- Sc2PN (space group R-3m): DFT-PBEsol theoretical bandgap energy 0.00 eV
- In₃Al₂As₃Sb₂ (space group R3m, no. 160), +3% biaxial strain in the (10-10) plane: DFT-PBEsol total energy per atom referenced to zero strain 15.04 meV/atom, avg. in-plane stress (+ = tension) 2.807 GPa
- V₅Ge (space group Cmmm, no. 65): DFT-PBEsol bulk modulus B0 198 GPa
- LiCaP (space group P6̄2m, no. 189): DFT-PBEsol bulk modulus B0 53 GPa
- Ba2Y2O5 (space group Ima2): DFT (r2SCAN) electron effective mass 0.55 mₑ
- Au₂Ga₂Te₃Se (space group C2, no. 5): N12 theoretical bandgap energy 0.00 eV
- cubic WC: DFT-PBEsol (remark: without LO-TO splitting) ω_max(Γ) 422 cm⁻¹
- LaAgIn3 (space group I4mm): MACE-MPA-0 (machine-learned potential) average volume per atom 26.1 Å³ per atom
- MgSc2GeO6 (space group P-3m1), +0.8% biaxial strain in the (0001) plane: LDA+SOC lowest zone-centre optic mode frequency (negative when imaginary) 60.57 cm⁻¹
- MgCdZn₂S₄ (space group P4̄2m, no. 111), +1% biaxial strain in the (001) plane: mBEEF theoretical bandgap energy 2.83 eV
- Al₄P₃Bi (space group R3m, no. 160): DFT-PBEsol average volume per atom 22.8 Å³ per atom
- ZrTi5Ga2N2 (space group Amm2): DFT-PBEsol (remark: without LO-TO splitting) ω_max(Γ) 591 cm⁻¹